Computed values

Task: estimate the r2SCAN result for monoclinic Cs6 Hf1 O8 Rb2 Sn1 [P21] (temperature: 300).
Answer: phonon thermal conductivity along the c axis at 300 K from r2SCAN Boltzmann transport calculations 0.57 W m⁻¹ K⁻¹

Task: estimate the r2SCAN result for orthorhombic Ge3 O8 Si1 [Immm] (temperature: 300).
Answer: phonon thermal conductivity along the c axis at 300 K from r2SCAN Boltzmann transport calculations 43.86 W m⁻¹ K⁻¹

In the lab, AlN (phase not stated) shows a thermal conductivity of 180 W/(m K) (ceramic, sintered with 8% Y2O3, yttrium aluminate second phase).
Q: What does r2SCAN give for cubic aluminum nitride [F-43m] (temperature: 300, grain: 20)?
A: The phonon thermal conductivity along the c axis at 300 K from r2SCAN Boltzmann transport calculations is 312.79 W m⁻¹ K⁻¹.

Q: What does r²SCAN+rVV10 give for rhombohedral As1 Ge1 Te3 [R-3] (temperature: 300)?
A: The phonon thermal conductivity along the c axis at 300 K from r2SCAN Boltzmann transport calculations is 0.58 W m⁻¹ K⁻¹.

Q: What does r²SCAN+rVV10 give for β-bismuth monoiodide (temperature: 300)?
A: The phonon thermal conductivity along the c axis at 300 K from r2SCAN Boltzmann transport calculations is 0.39 W m⁻¹ K⁻¹.

Q: What does r²SCAN+rVV10 give for sulvanite (Cu3VS4) (temperature: 300)?
A: The phonon thermal conductivity along the c axis at 300 K from r2SCAN Boltzmann transport calculations is 10.75 W m⁻¹ K⁻¹.

Task: estimate the r2SCAN result for tetragonal As4 Cu1 Ga1 Si2 [I-4] (temperature: 300).
Answer: phonon thermal conductivity along the c axis at 300 K from r2SCAN Boltzmann transport calculations 25.97 W m⁻¹ K⁻¹

Task: estimate the r2SCAN result for cubic zinc cobaltite [Fd-3m] (temperature: 300).
Answer: phonon thermal conductivity along the c axis at 300 K from r2SCAN Boltzmann transport calculations 57.73 W m⁻¹ K⁻¹